- AsBrCd2 in P3m1, +1% biaxial strain in the (0001) plane: DFT-PBEsol lowest optical phonon at the zone centre (negative if imaginary) 32.08 cm⁻¹